- Bi4LaTh3 in Cmmm, #65: r2SCAN+rVV10 N_5d(E_F) of La in states/(eV·La atom) 0.64, N_4f(E_F) of La in states/(eV·La atom) 0.14, N_6d(E_F) of Th in states/(eV·Th atom) 0.83, N_5f(E_F) of Th in states/(eV·Th atom) 0.45, N_6s(E_F) of Bi in states/(eV·Bi atom) 0.005, N_6p(E_F) of Bi in states/(eV·Bi atom) 0.090